DFT results

Crystal & Symmetry & Case & Functional & E$_{form}$ [eV] \\
\hline
FeCoNi$_2$ & P4/mmm & V$_{\mathrm{Co}}^{×}$ center, 32-atom supercell, referenced to the pure elements & PET-OMat-S (machine-learned potential) & 1.59 \\